Co3Fe3Cu2 in Cmmm, orthorhombic was studied in HSE06 (remark: doubtful: the cell isn't fully relaxed), where its volume per atom equals 12.1 Å³ per atom.